Computed values

According to PET-OMAD-S (machine-learned potential), Ti4GaAl3 intermetallic (#65) has a Voigt–Reuss–Hill shear modulus of 62.64 GPa, a Hill-averaged Young's modulus of 158.1 GPa, an isotropic Poisson ratio (VRH) of 0.262, a longitudinal sound speed in the polycrystalline material of 6.526 km s⁻¹, a S-wave velocity of the polycrystalline material of 3.707 km s⁻¹ and a Debye temperature ΘD from the average sound velocity of 491.3 K.
According to DFT-PBE, a sheet of MnBiScTe4 has a mean nearest-neighbour distance of 2.934 angstrom, a separation of the outermost nuclei along the surface normal of 10.60 angstrom, a unit-cell parameter a of 4.239 angstrom and a ⟨d⟩ from the Sc site to its 6 NNs of 2.986 angstrom.
According to DFT-PBE, Ni3Hg2Ga intermetallic (#123) (-0.75% uniaxial deformation along [110]) has a volume per atom of 14.7 A^3/atom.
At the PBEsol+U level, a 2D sheet of MgH2O2 shows a directionally averaged hole effective mass (harmonic mean) of 1.082 m_0.
At the DFT (LDA) level, SiBr4 (P21/c) (+1.5% biaxial strain in the (100) plane) shows a directionally averaged hole effective mass (harmonic mean) of 2.103 m_0.
At the DFT-PBEsol level, strontium lead oxide (Sr2PbO4) (#55) (+0.75% uniaxial deformation along [100]) shows a maximum distance from Pb to its first-shell neighbors of 2.300 angstrom and a mean transverse normal strain of -0.216 %.
At the HSE06@PBE level, Cs2SnPbCl3Br3 (#6) (P = 1.5 GPa) shows a calculated energy band gap of 1.72 eV.
According to DFT-PBE, InAl3As4 (P-43m) (+0.75% uniaxial strain along [001]) (remark: doubtful) has a total (electronic + ionic) dielectric constant of 13.2.
At the DFT-PBE level, Ir3Ni5Ge2Si6 (Pm) (+2% biaxial strain in the (001) plane) shows a unit-cell parameter a of 5.396 angstrom, a lattice parameter b of 3.551 angstrom, a cell parameter along the c axis of 11.56 angstrom, a crystal density of 8.872 g/cm³, a mean nearest-neighbour distance of 2.355 angstrom and a shortest Ni–X distance (X in the first shell) of 2.287 angstrom.
According to PET-OMAD-S (machine-learned potential), silver tin lead iodide (Ag2SnPbI6) (#83) (remark: without LO-TO splitting) has a top zone-centre optical mode of 146 1/cm.
According to DFT-r2SCAN, Ca2SbH (P-6m2) (at 6 GPa) has an electron effective mass m* of 1.07 m_0.
At the DFT-PBE level, rutile NiF2 (#136) shows a magnetic moment per atom of 0.00 μ_B/atom.
At the DFT-PBE level, ZrCoAl intermetallic (#38) shows a unit-cell parameter a of 8.116 angstrom, a lattice parameter b of 5.190 angstrom and a cell parameter along the c axis of 8.834 angstrom.
According to DFT-PBEsol, Zr4PtZn intermetallic (#12) (biaxial ε∥ = +1%, (001) plane) has a maximum distance from Zn to its first-shell neighbors of 2.894 angstrom and an ε⊥ (normal to the (001) plane) of -0.900 %.
At the WC level, cubic ReO3 (Pm-3m) (+1% biaxial strain in the (110) plane) (remark: doubtful) shows an average DOS within approximately ±0.2 eV of the Fermi level of 0.221 states/eV per atom.
According to PET-MAD-S 1.6 (machine-learned potential), titanium zirconium molybdenum carbide (Ti2ZrMoC4) (#12) (biaxial ε∥ = -0.5%, (001) plane) has a strain energy of 0.916 meV per atom and a direction-averaged in-plane stress σip (positive for tension) of -2.722 GPa.